Calculated properties

1. Ru substituting for Al at the Σ3 (112)[1-10] symmetric tilt grain boundary in CsCl-type IrAl, substituting on the most compressed Al site, one solute atom per 0.88 nm²: r²SCAN (remark: not checked against measurements) energy change on moving the solute from a substitutional site in bulk IrAl to the segregation site -0.15 eV